First-principles data

| formula | symmetry | functional | remark | ΔH$_{f}$ [eV per atom] |
|---|---|---|---|---|
| CaAgS$_{2}$ | P4/mmm | hybrid DFT (HSE06) | doubtful: it includes the strain energy of another functional's geometry | -1.01 |
| Ti$_{4}$CrC$_{2}$N$_{3}$ | R3m | DFT (r2SCAN) | doubtful: it includes the strain energy of another functional's geometry | -1.38 |